compound	system	functional	remark	Eth (thermochemical, 0 K) [eV]
the gas-phase ion-pair formation e⁻ + CH2=CHCN → CH2CCN⁺ + H⁻ + e⁻	parent molecule: acrylonitrile	B2GP-PLYP-D3(BJ)//ωB97X-D3(BJ)	not checked against measurements	13.16
the gas-phase dissociative electron attachment e⁻ + SiF2(OSiMe3) → SiF2 + OSiMe3⁻	-	B2GP-PLYP-D3(BJ)//ωB97X-D3(BJ)	not checked against measurements	0.87
reaction WCl₆(g) + e⁻ → WCl₅⁺(g) + Cl(g) + 2e⁻	-	ωB97M-V//ωB97X-D3(BJ)	not checked against measurements	10.68
S(OH)⁻ formation through loss of neutral OH in DEA to gaseous S(OH)₂	-	r2SCAN-D4//ωB97X-D3(BJ)	not checked against measurements	1.56
the gas-phase dissociative electron attachment e⁻ + TiH2Cl → TiHCl + H⁻	-	PBE0-D3(BJ)//ωB97X-D3(BJ)	not checked against measurements	1.82
gas-phase dissociative ionization e⁻ + c-C3F6O → C3F5O (SMILES FC(F)(F)[C]1OC1(F)F) + F⁺ + 2 e⁻	parent molecule: hexafluoropropylene oxide	ωB97M-V//ωB97X-D3(BJ)	-	22.52
the gas-phase dissociative electron attachment e⁻ + SeO2(OH) → SeO(OH)⁻ + O	-	PBE0-D3(BJ)//ωB97X-D3(BJ)	not checked against measurements	1.20
gas-phase dissociative electron attachment e⁻ + Ru(allyl)Br(CO) → Ru(allyl)(CO)⁻ + Br	-	PBE0-D3(BJ)//ωB97X-D3(BJ)	not checked against measurements; a ground state's spin is unsure	2.53
ion-pair production in the gas phase (e + TaCl₂(OH) → TaCl₂⁺ + OH⁻ + e)	-	B2GP-PLYP-D3(BJ)//ωB97X-D3(BJ)	not checked against measurements; a ground state's spin is unsure	11.44
DEA reaction of an isolated Sb(NH₂) molecule yielding Sb⁻ and neutral NH₂	-	PBE0-D3(BJ)//ωB97X-D3(BJ)	not checked against measurements; a ground state's spin is unsure	1.30
gas-phase dissociative ionization e⁻ + SnCl2(NCMe) → SnCl2⁺ + MeCN + 2 e⁻	NCMe: acetonitrile	r2SCAN-D4//ωB97X-D3(BJ)	not checked against measurements	10.45
gas-phase dissociative electron attachment e⁻ + Mo(MeCp)(CO)(NO) → Mo(CO)(NO)⁻ + MeCp	-	r2SCAN-D4//ωB97X-D3(BJ)	not checked against measurements	3.02
gas-phase dissociative electron attachment e⁻ + RhCp(CO)(NCMe) → Rh(CO)(NCMe) + Cp⁻	NCMe: acetonitrile	B2GP-PLYP-D3(BJ)//ωB97X-D3(BJ)	not checked against measurements	1.37
the gas-phase dissociative ionization e⁻ + AuMe(PH3) → Au(PH3)⁺ + CH3 + 2 e⁻	-	PBE0-D3(BJ)//ωB97X-D3(BJ)	not checked against measurements	9.71
reaction YH₂(OH)(g) + e⁻ → YH(OH)⁺(g) + H(g) + 2e⁻	-	r2SCAN-D4//ωB97X-D3(BJ)	not checked against measurements	8.74
Br-loss channel forming BBrI⁻ in DEA to gaseous BBr₂I	-	PBE0-D3(BJ)//ωB97X-D3(BJ)	not checked against measurements	2.56
the gas-phase ion-pair formation e⁻ + GaCl2Br → GaCl2⁺ + Br⁻ + e⁻	-	B2GP-PLYP-D3(BJ)//ωB97X-D3(BJ)	not checked against measurements	8.43
the gas-phase dissociative ionization e⁻ + WOF4(OMe2) → WF4(OMe2) + O⁺ + 2 e⁻	-	r2SCAN-D4//ωB97X-D3(BJ)	not checked against measurements	21.54
I-loss channel forming SiCl₂I⁻ in DEA to gaseous SiCl₂I₂	-	ωB97M-V//ωB97X-D3(BJ)	not checked against measurements	-0.20
gas-phase dissociative electron attachment e⁻ + InMe2(SMe) → InMe2⁻ + SMe	-	CCSD(T)//ωB97X-D3(BJ)	not checked against measurements	1.85
gas-phase DI process e⁻ + Ca(O₂CH)₂ → 2e⁻ + Ca(O₂CH)⁺ + O₂CH	-	ωB97M-V//ωB97X-D3(BJ)	not checked against measurements	11.25
F⁻ formation from gaseous CH₂FCF₃ by electron-induced ion-pair dissociation, leaving CH₂FCF₂⁺	parent molecule: 1,1,1,2-tetrafluoroethane	ωB97M-V//ωB97X-D3(BJ)	not checked against measurements	10.25
gas-phase dissociative electron attachment e⁻ + NEtMe → NEt + CH3⁻	parent molecule: ethylmethylaminyl radical	ωB97M-V//ωB97X-D3(BJ)	not checked against measurements	3.09
the gas-phase dissociative ionization e⁻ + HCOF → HCO⁺ + F + 2 e⁻	-	B2GP-PLYP-D3(BJ)//ωB97X-D3(BJ)	not checked against measurements	13.24